First-principles data

crystal	space group	case	theory	remark	result
β-Si3N4	-	H–C defect pair (H_i–C_Si), charge +1, C1 symmetry, local vibrational mode: the 4th highest of 5, shared by the defect's C and H	r²SCAN	-	kinetic energy distribution (KED) fraction for the C atom in the defect 0.37; kinetic energy distribution (KED) fraction for the H atom in the defect 0.24; modal KE fraction (N neighbour, 1.00 Å from defect H) 0.10; modal KE fraction (N neighbour, 1.40 Å from defect C) 0.07; modal KE fraction (N neighbour, 1.37 Å from defect C) 0.05; modal KE fraction (N neighbour, 1.41 Å from defect C) 0.04
monoclinic HfO2	P21/c	Si on Hf's site next to Ta on Hf's site, charge +1, C1 symmetry, local vibrational mode: the 2nd highest of 2, mainly a stretch of O-Si	r²SCAN	may lie within the host's longitudinal optical band	modal KE fraction (O neighbour, 1.66 Å from defect Si) 0.59; kinetic energy distribution (KED) fraction for the Si atom in the defect 0.24; modal KE fraction (O neighbour, 1.72 Å from defect Si) 0.04
wurtzite GaN	No. 186	H–Mn defect pair (H_i–Mn_Ga), charge 0, C3v symmetry, local vibrational mode: the 3rd highest of 3, mostly of atoms other than the defect's H, in a phonon gap	r²SCAN	-	modal KE fraction (N neighbour, 1.02 Å from defect H) 0.68; kinetic energy distribution (KED) fraction for the H atom in the defect 0.04
c-Si	-	C–B defect pair (C_i–B_Si), charge 0, C2v symmetry, local vibrational mode: the highest of 4, mainly a stretch of C-B	r²SCAN	-	kinetic energy distribution (KED) fraction for the B atom in the defect 0.50; kinetic energy distribution (KED) fraction for the C atom in the defect 0.50; vibration angle of the defect's B atom from a ⟨100⟩ direction 1 degrees
α-quartz SiO2	P3221	C on Si's site next to interstitial K, charge +1, C1 symmetry, local vibrational mode: the 2nd highest of 4, in a phonon gap	r²SCAN	may depend on the cell's size and k-points	mode kinetic energy fraction on O at 1.36 Å from the defect C atom (lower value of 2 such neighbors) 0.02; angle between the c axis and the displacement of the defect C atom 89 degrees
molybdenite (MoS2)	No. 194	interstitial H, 2H polytype, at the measured lattice, charge 0, Cs symmetry, local vibrational mode: the 2nd highest of 3, a bend or wag of H across its bond to S	r²SCAN	-	kinetic energy distribution (KED) fraction for the H atom in the defect 0.94; modal KE fraction (S neighbour, 1.40 Å from defect H) 0.05; angle between the c axis and the displacement of the defect H atom 44 degrees
diamond-cubic Ge	No. 227	H–Si defect pair (H_i–Si_Ge), at the measured lattice, charge +1, C3v symmetry, local vibrational mode: the 4th highest of 4	r²SCAN	-	kinetic energy distribution (KED) fraction for the Si atom in the defect 0.75; fraction of the mode's kinetic energy on a Ge atom 1.69 Å from the defect's H atom 0.10; kinetic energy fraction of the mode localized on the larger contributor of the 2 Ge neighbors at 2.38 Å from the defect Si 0.04; kinetic energy fraction of the mode localized on the smaller contributor of the 2 Ge neighbors at 2.38 Å from the defect Si 0.03; kinetic energy distribution (KED) fraction for the H atom in the defect 0.02; vibration angle of the defect's Si atom from a ⟨111⟩ direction 1 degrees
4H-SiC	No. 186	interstitial F, 4H polytype, charge -1, C3v symmetry, local vibrational mode: the 2nd highest of 2 found about its light atoms, mostly of atoms other than the defect's F, 2-fold degenerate, in a phonon gap	r²SCAN	further local modes may be missing	kinetic energy fraction of the mode localized on the larger contributor of the 2 C neighbors at 2.26 Å from the defect F 0.24; fraction of the mode's kinetic energy on a C atom 2.27 Å from the defect's F atom 0.21; kinetic energy fraction of the mode localized on the smaller contributor of the 2 C neighbors at 2.26 Å from the defect F 0.19; fraction of the mode's kinetic energy on a Si atom 1.86 Å from the defect's F atom 0.02; kinetic energy fraction of the mode localized on the larger contributor of the 2 Si neighbors at 1.87 Å from the defect F 0.02; kinetic energy fraction of the mode localized on the smaller contributor of the 2 Si neighbors at 1.87 Å from the defect F 0.02
α-Al2O3	R-3c	interstitial H next to interstitial O, charge -1, C1 symmetry, local vibrational mode: the 5th highest of 5	r²SCAN	may lie within the host's longitudinal optical band	kinetic energy fraction of the mode localized on an Al atom near the defect 0.03
bixbyite In2O3	No. 206	W–C defect pair (W_In–C_O), charge +3, C1 symmetry, local vibrational mode: the highest of 2 found about its light atoms, mainly a stretch of W-C	r²SCAN	-	kinetic energy distribution (KED) fraction for the C atom in the defect 0.83; modal KE fraction (O neighbour, 1.52 Å from defect C) 0.07; fraction of the mode's kinetic energy on a W atom 1.91 Å from the defect's C atom 0.03; vibration angle of the defect's C atom from a ⟨111⟩ direction 23 degrees
HfZrO4	No. 7	H–Y defect pair (H_i–Y_Zr), polar orthorhombic phase, Hf and Zr in alternate (001) planes, charge -2, C1 symmetry, local vibrational mode: the highest of 3	r²SCAN	-	kinetic energy distribution (KED) fraction for the H atom in the defect 0.98